First-principles data

Task: estimate the r2SCAN+rVV10 result for Sr3SiO in Pnma.
Answer: hole mass (along b) 0.25 m_e, hole mass (along c) 0.26 m_e and hole mass (along a) 0.27 m_e